{"compound": "LiNdTiO4 (lithium neodymium titanium oxide)", "space_group": "P4/nmm, no. 129", "method": "r²SCAN shifted to the HSE06 gap", "refractive index at 589 nm (across c)": 2.09, "refractive index at 589 nm (along c)": 2.12}
{"compound": "Rb3TlPa2Se6 (rubidium thallium protactinium selenide)", "space_group": "C2/m, no. 12", "method": "r²SCAN+rVV10 shifted to the HSE06 gap", "refractive index at 589 nm (at 30° from c)": 2.21, "refractive index at 589 nm (along b)": 2.40, "refractive index at 589 nm (at 45° from a)": 2.50}
{"compound": "ILuO6Sr", "space_group": "P-31c, no. 163", "method": "r²SCAN shifted to the HSE06 gap", "refractive index at 589 nm (across c)": 1.84, "refractive index at 589 nm (along c)": 1.76}
{"compound": "CsHg2InCl4 (cesium mercury indium chloride)", "space_group": "P1, no. 1", "method": "r²SCAN+rVV10 shifted to the HSE06 gap", "refractive index at 589 nm (at 18° from c)": 1.98, "refractive index at 589 nm (at 27° from b)": 2.02, "refractive index at 589 nm (at 4° from a)": 2.20}